Simulation summary

According to PET-OMAD-S (machine-learned potential), a neutral arsenic monovacancy (next to 1 Ga and 3 In) in CuPt-ordered In0.5Ga0.5As in R3m, rhombohedral (28-atom supercell, referenced to the pure elements) has a formation energy of 1.68 eV. According to SevenNet-0 (machine-learned potential), a neutral tin monovacancy (next to 4 Ge) in ordered Sn0.5Ge0.5 in P-3m1, trigonal (germanium-rich, 32 atoms/cell) has a formation energy of 1.48 eV. At the DFT (PBE) level, a neutral gold monovacancy in AuCrS2 in R-3m, rhombohedral (28-atom supercell, referenced to the pure elements) shows a formation energy of 0.63 eV. According to r2SCAN+rVV10, a neutral oxygen monovacancy in Li2O in Fm-3m, cubic (lithium-rich, 48 atoms/cell) (remark: doubtful: it includes the strain energy of another functional's geometry) has a formation energy of 1.28 eV. According to DFT (PBE), a neutral Ta-on-In antisite in wolframite InTaO4 in P2/c (24-atom cell, from the pure elements) (remark: doubtful: it includes the strain energy of another functional's geometry) has a formation energy of -0.96 eV. According to optB86b-vdW, a neutral cobalt monovacancy in CoNiSi4 in P4/mmm, tetragonal (24-atom supercell, referenced to the pure elements) (remark: doubtful: it includes the strain energy of another functional's geometry) has a formation energy of 2.94 eV. At the DFT (PBEsol) level, a neutral carbon monovacancy (site 1 of 3) in Si2CGe in P3m1, trigonal (36-atom supercell, referenced to the pure elements) shows a formation energy of 0.70 eV. At the MACE-MPA-0 (machine-learned potential) level, a neutral phosphorus monovacancy (site 6 of 6) in In2GaP3 in P3m1, trigonal (36-atom supercell, referenced to the pure elements) shows a formation energy of 2.64 eV. According to SevenNet-0 (machine-learned potential), a neutral Sn vacancy in SnSi2 in I4/mmm (27-atom cell, Sn-rich) has a formation energy of 0.56 eV. According to DFT-LDA, a neutral tin-on-titanium antisite defect in TiSn2Se6 in P-3m1, trigonal (36-atom supercell, referenced to the pure elements) has a formation energy of 2.52 eV. According to SevenNet-0 (machine-learned potential), a neutral tellurium vacancy in Te in Pm-3m, cubic (32-atom supercell, referenced to the pure elements) has a formation energy of 0.17 eV. Experimentally, Te (P3121) has a vacancy formation energy of 0.8 eV (single crystal, approximate, from quenched-in acceptor concentration attributed to vacancies, quenching). According to PET-OMat-S (machine-learned potential), the neutral titanium self-interstitial in FeB-type TiSi (titanium-rich, 32 atoms/cell) has a formation energy of 5.00 eV. At the r2SCAN meta-GGA level, a neutral As-on-Ca antisite in CaPd2As2 in I4/mmm (25-atom cell, from the pure elements) shows a formation energy of 3.94 eV. According to DFT (PBEsol), a neutral iridium-on-lithium antisite defect in LiIrGa2 in I4/mmm, tetragonal (+1.5% biaxial (001) strain, 32-atom supercell, elemental reference states) has a formation energy of 0.31 eV. At the LAK level, a neutral nitrogen interstitial in MgCu2-type CaAl2 (calcium-rich, 24 atoms/cell) (remark: doubtful: it includes the strain energy of another functional's geometry) shows a formation energy of -0.68 eV. At the rev-vdW-DF2 level, a neutral tellurium-on-selenium antisite defect (next to 3 Mo) in TiMoSe2Te2 in P3m1, trigonal (24-atom supercell, referenced to the pure elements) shows a formation energy of 0.51 eV.